First-principles data

We ran r²SCAN on orthorhombic Al2InN3(100) surface (Cmc2_1) (InN-terminated, with Al beneath, from the bulk band edges) and found that its IP is 5.72 eV. When rhombohedral ordered Sn0.5Ge0.5Te(10-11) surface (R-3m) (terminated by half a plane of Sn, with Te beneath, from the bulk band edges) is calculated with HSE06, the IP is 4.26 eV. We ran HSE06 on tetragonal ordered Mg0.25Cd0.75Te(110) surface (I-42m) (Cd2Te2-terminated, with MgCdTe2 beneath, from the bulk band edges) and found that its IP is 5.97 eV. When orthorhombic Sc2SrSe4(100) surface (Pnma) (Sr-terminated, with Se beneath, from the bulk band edges) is calculated with r2SCAN+rVV10, the IP is 4.55 eV. We ran HSE06 on tetragonal ordered Cd0.2Zn0.8Se(001) surface (I-4m2) (terminated by half a plane of Zn, with Se, Zn, Se and Cd beneath, from the bulk band edges) and found that its IP is 5.99 eV. When the (100) surface of KY2CuS4 (Cmcm) (ending in KY2CuS4 over KY2CuS4, from the bulk band edges) is calculated with HSE06, the IP is 5.03 eV. We ran r²SCAN on monoclinic Ti2Lu2O7(001) surface (C2/m) (terminated by half a plane of O, with Ti beneath, from the bulk band edges) and found that its IP is 7.58 eV. When the (100) surface of TlH2PO4 (P21/c) (ending in half a plane of H over O, from the bulk band edges) is calculated with HSE06, the IP is 7.15 eV. When the (01-12) surface of YAB (YAl3(BO3)4) (R32) (ending in O over YBO (out of YAlB2O2) and O, from the bulk band edges) is calculated with r²SCAN, the IP is 7.44 eV. When the (001) surface of Sr2ScSbO6 (P21/c) (ending in 2 O over ScSb, from the bulk band edges) is calculated with HSE06, the IP is 6.76 eV. We ran r²SCAN on the (010) surface of Sr2Ta2O7 (Cmcm) (ending in Sr over 2 O, from the bulk band edges) and found that its IP is 6.66 eV. We ran r2SCAN+rVV10 on monoclinic SnGeS3(100) surface (P2_1/c) (S-terminated, with Ge beneath, from the bulk band edges) and found that its IP is 5.64 eV.